First-principles data

HgO [P3221], Co substituting for Hg, 16.7% Co | rev-vdW-DF2+U | net spin moment of the cell: 3 μB | largest spin moment on one atom: 2.752 μB
Gd3CuSnS7 [P63], neutral S vacancy (site 3 of 3), 24 atoms/cell | GGA-PBEsol | net spin moment of the cell: 42 μB | largest spin moment on one atom: 6.912 μB
corundum-type In2O3 [R-3c], Au incorporated on the In sublattice, 1-in-12 replacement | AM05 | net spin moment of the cell: 1.96 μB | largest spin moment on one atom: 0.785 μB
YCoF5 [C2/c], O incorporated on the F sublattice (2-fold site), 1-in-20 replacement | GGA-PBEsol | net spin moment of the cell: 13 μB | largest spin moment on one atom: 2.696 μB